Calculations on Pb₂HfTiO₆ (P4/mmm) with DFT (PBEsol) yield a density of 9.378 g/cc, a mean nearest-neighbour distance of 2.148 angstrom, an a-axis lattice constant of 5.674 angstrom, a lattice constant c of 4.052 angstrom and a mean bond length at the Pb site for 12-fold coordination of 2.847 angstrom. Calculations on Mg3Cd2BeZn2S8 (Cmm2) with r2SCAN meta-GGA yield a density of 3.386 g/cc, a mean nearest-neighbour distance of 2.338 angstrom, an a-axis lattice constant of 7.832 angstrom, a b lattice parameter of 7.842 angstrom, a lattice constant c of 11.08 angstrom and a mean bond length at the Zn site for 4-fold coordination of 2.356 angstrom. With DFT (PBE), we obtain for In₅GaPSb₂As₃ (Cm) a density of 5.245 g/cc, a mean nearest-neighbour distance of 2.627 angstrom, an a-axis lattice constant of 14.62 angstrom, a b lattice parameter of 4.399 angstrom, a lattice constant c of 12.46 angstrom and a cell angle beta (conventional cell) of 115.4 degrees. Calculations on Ge₃C (P4̄m2) with DFT (PBE) yield a density of 5.428 g/cc, a mean nearest-neighbour distance of 2.192 angstrom, a mean bond length at the C site for 4-fold coordination of 2.123 angstrom and a mean bond length at the Ge site for 4-fold coordination of 2.306 angstrom.